Calculated properties

HISS+SOC gives the (11-20) surface of Ba2Zn2O2SeTe (space group P3m1) (6.3 Å slab) a computed smallest direct gap of 3.190 eV.
HSE06 hybrid DFT predicts that gallium substituting for mercury in CdHgZn2Te4 (space group P-4m2) (1/4 substitution) (remark: doubtful: it includes the strain energy of another functional's geometry) has a substitution energy of 0.69 eV.